At the HSE06 level, the complex formed by aluminum-site silicon and hydrogen at an interstitial site (Si<sub>Al</sub>–H<sub>i</sub>) in alpha-Al<sub>2</sub>O<sub>3</sub> (charge +1, spin 1/2, about C1 symmetry, nucleus: O with 4 Al at 1.85 to 2.00 Å and 1 H at 2.03 Å, 2.03 Å from the atom with the most spin) (remark: this charge is never the stable one) shows a principal ¹⁷O hyperfine value (smallest in size) of -31.0 MHz, a principal ¹⁷O hyperfine value (middle in size) of -31.1 MHz, a principal ¹⁷O hyperfine value (largest in size) of -60.9 MHz and a core-polarization part of the isotropic ¹⁷O hyperfine coupling of 7.40 MHz.
At the HSE06 level, the complex formed by silicon-site aluminum and an oxygen-site vacancy (AlSi–VO) in α-quartz SiO<sub>2</sub> [#154] (charge 0, spin 1/2, about C1 symmetry, nucleus: O with 2 Si at 1.60 to 1.62 Å, 1.6 Å from the atom with the most spin, the lower in isotropic coupling's size of 2 such) (remark: this charge is never the stable one) shows a principal ¹⁷O hyperfine value (smallest in size) of -25.2 MHz, a principal ¹⁷O hyperfine value (middle in size) of -26.0 MHz, a principal ¹⁷O hyperfine value (largest in size) of -61.6 MHz and a core-polarization part of the isotropic ¹⁷O hyperfine coupling of 9.09 MHz.
According to HSE06, gallium-site chromium (CrGa) in InGaZnO<sub>4</sub> (indium gallium zinc oxide) [#10] (Ga and Zn ordered in rows, charge 0, spin 3/2, about Cs symmetry, nucleus: O with 1 Cr at 1.90 Å, 2 Zn at 1.98 Å and 1 Ga at 2.14 Å, 1.9 Å from the atom with the most spin) has a principal ¹⁷O hyperfine value (smallest in size) of 1.44 MHz, a principal ¹⁷O hyperfine value (middle in size) of -1.78 MHz, a principal ¹⁷O hyperfine value (largest in size) of 8.87 MHz and a core-polarization part of the isotropic ¹⁷O hyperfine coupling of 0.18 MHz.
According to HSE06, Ru on Hf's site in monoclinic HfO2 [P21/c] (charge -3, spin 1/2, about C1 symmetry, nucleus: O with 3 Hf at 2.04 to 2.20 Å and 1 Ru at 2.06 Å, 2.06 Å from the atom with the most spin) (remark: this charge is never the stable one) has a principal ¹⁷O hyperfine value (smallest in size) of 0.55 MHz, a principal ¹⁷O hyperfine value (middle in size) of 1.94 MHz, a principal ¹⁷O hyperfine value (largest in size) of 2.62 MHz and a core-polarization part of the isotropic ¹⁷O hyperfine coupling of -0.43 MHz.
According to HSE06, C on O's site in beta-Ga2O3 [C2/m] (charge +1, spin 1/2, on the O site with 3 Ga at a mean 1.87 Å, about Cs symmetry, nucleus: O with 3 Ga at 1.84 to 1.96 Å, 3.2 Å from the atom with the most spin, mean of 2 alike) (remark: this charge is never the stable one) has a principal ¹⁷O hyperfine value (smallest in size) of -0.21 MHz, a principal ¹⁷O hyperfine value (middle in size) of -0.44 MHz, a principal ¹⁷O hyperfine value (largest in size) of -14.4 MHz and a core-polarization part of the isotropic ¹⁷O hyperfine coupling of 3.69 MHz.
According to HSE06, a titanium-site vacancy (VTi) in tetragonal SrTiO<sub>3</sub> (charge -3, spin 1/2, about C1 symmetry, nucleus: O with 2 Ti at 1.97 to 2.07 Å and 3 Sr at 2.70 to 2.80 Å, 2.33 Å from the atom with the most spin) (remark: this charge is never the stable one; some of the distortion may be the host's own) has a principal ¹⁷O hyperfine value (smallest in size) of -4.69 MHz, a principal ¹⁷O hyperfine value (middle in size) of -5.60 MHz, a principal ¹⁷O hyperfine value (largest in size) of -138 MHz and a core-polarization part of the isotropic ¹⁷O hyperfine coupling of 38.5 MHz.
At the HSE06 level, the complex formed by silicon-site phosphorus and hydrogen at an interstitial site (P<sub>Si</sub>–H<sub>i</sub>) in Si<sub>2</sub>N<sub>2</sub>O [#36] (charge +1, spin 1/2, about C1 symmetry, nucleus: O with 1 P at 1.55 Å and 1 Si at 1.68 Å, 2.4 Å from the atom with the most spin) (remark: this charge is never the stable one) shows a principal ¹⁷O hyperfine value (smallest in size) of -11.8 MHz, a principal ¹⁷O hyperfine value (middle in size) of -11.8 MHz, a principal ¹⁷O hyperfine value (largest in size) of -23.7 MHz and a core-polarization part of the isotropic ¹⁷O hyperfine coupling of 2.69 MHz.
According to HSE06, tin-site iron (FeSn) in rutile SnO<sub>2</sub> (charge +1, spin 3/2, about D2h symmetry, nucleus: O with 1 Fe at 1.90 Å and 2 Sn at 2.12 to 2.15 Å, 1.9 Å from the atom with the most spin, mean of 4 alike) (remark: the ground state is unsure) has a principal ¹⁷O hyperfine value (smallest in size) of 7.01 MHz, a principal ¹⁷O hyperfine value (middle in size) of -7.79 MHz, a principal ¹⁷O hyperfine value (largest in size) of -16.3 MHz and a core-polarization part of the isotropic ¹⁷O hyperfine coupling of -0.81 MHz.